Calculated properties

We ran DFT (r2SCAN) on tetragonal ScV₂ (I4/mmm, no. 139) and found that its plasma frequency ω_p is 3.27 eV, its root-mean-square Fermi velocity is 2.36 ×10⁵ m/s, its product of electrical resistivity ρ and carrier mean free path λ is 11.7 ×10⁻¹⁶ Ω m², its lowest Drude plasma frequency is 2.86 eV, its ω_p,max is 3.45 eV and its product of bulk resistivity and mean free path (ρ_0λ) along the optimal axis is 9.94 ×10⁻¹⁶ Ω m².
We ran DFT (r2SCAN) on hexagonal TiRhGe (P6̄2m, no. 189) and found that its plasma frequency ω_p is 2.39 eV, its root-mean-square Fermi velocity is 1.99 ×10⁵ m/s, its product of electrical resistivity ρ and carrier mean free path λ is 18.6 ×10⁻¹⁶ Ω m², its lowest Drude plasma frequency is 1.92 eV, its ω_p,max is 3.13 eV and its product of bulk resistivity and mean free path (ρ_0λ) along the optimal axis is 12.3 ×10⁻¹⁶ Ω m².